{"compound": "Sm/GaSb(110) interface", "method": "r2SCAN with HSE06 band edges", "remark": "this method failed a lab check: a barrier's change between two contacts on one III–V crystal; this method failed a lab check: a barrier's change between two nitrides or other such compounds on Si or Ge; 4f levels left out", "Schottky barrier to the conduction band [eV]": 0.297, "Schottky barrier to the valence band [eV]": 0.240}
{"compound": "P4/mmm CoPt(001) on Cmcm SnSe(010)", "method": "r2SCAN+rVV10 with HSE06 band edges", "remark": "this method failed a lab check: a barrier's change between two metals on one substrate", "Schottky barrier to the conduction band [eV]": 0.120, "Schottky barrier to the valence band [eV]": 0.369}